Simulation summary

[PBEsol] Lu₂NO [R-3m]: ρ = 12.35 g/cm³, average nearest-neighbor distance ⟨dNN⟩ = 2.322 Å, a = 3.302 Å, unit-cell parameter c = 16.23 Å, Lu-site bond length averaged over the 6 nearest neighbours = 2.338 Å
[PBEsol] AgInNi₃ [P-1]: ρ = 9.707 g/cm³, average nearest-neighbor distance ⟨dNN⟩ = 2.499 Å, a = 4.667 Å, b = 4.899 Å, unit-cell parameter c = 6.598 Å, average Ni-site bond length (first coordination sphere) = 2.609 Å
[r²SCAN] GeO₆PbTe [P-6c2]: ρ = 6.762 g/cm³, average nearest-neighbor distance ⟨dNN⟩ = 1.983 Å, a = 5.096 Å, unit-cell parameter c = 10.99 Å, Pb-site bond length averaged over the 6 nearest neighbours = 2.565 Å
[PBEsol] PbFCl-type zirconium oxide sulfide: ρ = 5.743 g/cm³, average nearest-neighbor distance ⟨dNN⟩ = 2.356 Å, a = 3.568 Å, unit-cell parameter c = 6.327 Å, Zr-site bond length averaged over the 4 nearest neighbours = 2.175 Å; vs observed: ZrOS (cubic, P213): density = 4.87 g/cm³
[PBEsol] Li₂S₂SeSn [Cmc2₁]: ρ = 3.293 g/cm³, average nearest-neighbor distance ⟨dNN⟩ = 2.414 Å, a = 12.15 Å, b = 6.975 Å, unit-cell parameter c = 6.562 Å, Li-site bond length averaged over the 4 nearest neighbours = 2.473 Å
[r²SCAN] Al₄CuRh [C2/m]: ρ = 5.421 g/cm³, average nearest-neighbor distance ⟨dNN⟩ = 2.612 Å, a = 8.581 Å, b = 3.559 Å, unit-cell parameter c = 5.857 Å, β (conventional cell) = 110.0 degrees
[r²SCAN] Cd₂PdY₃ [P4/mmm]: ρ = 6.776 g/cm³, average nearest-neighbor distance ⟨dNN⟩ = 3.131 Å, a = 3.629 Å, unit-cell parameter c = 11.12 Å, Cd-site bond length averaged over the 14 nearest neighbours = 3.410 Å
[r²SCAN] Re₅Ta₄Ti [P4/mmm]: ρ = 17.71 g/cm³, average nearest-neighbor distance ⟨dNN⟩ = 2.739 Å, a = 3.175 Å, unit-cell parameter c = 15.84 Å, Re-site bond length averaged over the 8 nearest neighbours = 2.748 Å
[PBEsol] CoHf₂In [P4/mmm], spins antiparallel between neighbouring (110) planes: ρ = 12.19 g/cm³, average nearest-neighbor distance ⟨dNN⟩ = 2.767 Å
[PBEsol] Co₂SSe [I-42d]: ρ = 5.977 g/cm³, average nearest-neighbor distance ⟨dNN⟩ = 2.136 Å, a = 4.953 Å, unit-cell parameter c = 10.37 Å, Co-site bond length averaged over the 4 nearest neighbours = 2.183 Å
[HSE06] CdMgSe₂ [I-42d]: ρ = 4.428 g/cm³, average nearest-neighbor distance ⟨dNN⟩ = 2.598 Å, a = 6.041 Å, unit-cell parameter c = 12.11 Å, Cd-site bond length averaged over the 4 nearest neighbours = 2.660 Å
[PBEsol] Ni4Ge [P-1]: ρ = 9.376 g/cm³, average nearest-neighbor distance ⟨dNN⟩ = 2.408 Å, a = 4.287 Å, b = 4.958 Å, unit-cell parameter c = 5.692 Å, Ni-site bond length averaged over the 12 nearest neighbours = 2.488 Å